First-principles data

InCo₂Hf₂ (P4/mbm); r2SCAN; total DOS at the Fermi energy calculated with SOC: 0.66 per eV per atom
Ag2H2P2O7 (Fddd); r2SCAN; calculated direct band gap: 2.60 eV
Ga₄InZn (C2/m); r2SCAN; average QTAIM atomic volume of Zn: 16.2 Å³; average QTAIM atomic volume of In: 23.5 Å³; average QTAIM atomic volume of Ga: 19.1 Å³
C₁₄H₁₀N₄O₃ (P1̄); r2SCAN+rVV10; N 2p PDOS per atom integrated over occupied states: 3.0; mean energy of the filled nitrogen 2p states measured from the valence band edge: -6.62 eV